Calculated properties

## non-crystalline SiO2 with 4.1 surface OH groups per square nanometer, reaction MoF6 → MoF5* + F* at a full inhibitor layer of acetylacetone (enol) (bound by Hacac → C5H7O2* + H*; 0.7 per nm²), lateral cell area: 1.45 nm²
HSE06-D3(BJ)//r2SCAN+rVV10 results
remark: not checked against measurements; from a constrained structure, not a true saddle; one patch of a glass that a learned potential made; the slab has a lower form
TS energy relative to separated reactants: 0.24 eV
Ea from the adsorbed state: 1.00 eV

## clean ruthenium (0001) surface, reaction [C6H17N2Si]* + Hf(NEtMe)4 → NEtMe* + [C6H17N2Si]Hf(NEtMe)3* (Hf(NEtMe)4 = tetrakis(ethylmethylamido)hafnium) at a full inhibitor layer of bis(dimethylamino)dimethylsilane (bound by SiMe2(NMe2)2 → SiC6H17N2* + ½ H2; 1.9 per nm²), lateral cell area: 1.57 nm²
rev-vdW-DF2//r2SCAN+rVV10 results
remark: not checked against measurements; from a constrained structure, not a true saddle
TS energy relative to separated reactants: 2.72 eV
Ea from the adsorbed state: 3.40 eV

## amorphous Si3N4 surface with 4.3 NH2 nm⁻² and 4.3 NH nm⁻², reaction N-H* + Ru(EtCp)2 → N-Ru(EtCp)* + EtCpH (Ru(EtCp)2 = bis(ethylcyclopentadienyl)ruthenium) at a full inhibitor layer of acetylacetone (enol) (bound by Hacac + NH2* → C5H7O2* + NH3; 3.4 per nm²), less one molecule per cell,, lateral cell area: 1.16 nm²
rev-vdW-DF2//r2SCAN+rVV10 results
remark: not checked against measurements; its edge-sharing tetrahedra may be unusually reactive; one patch of a glass that a learned potential made; the slab has a lower form
TS energy relative to separated reactants: 2.62 eV
Ea from the adsorbed state: 3.38 eV
ΔETS = ETS(with inhibitor) − ETS(without inhibitor), best site on each surface: 1.00 eV
E(adsorbed products) − E(separated reactants): 1.92 eV
overall energy change of reaction from isolated reactants to isolated products: 2.53 eV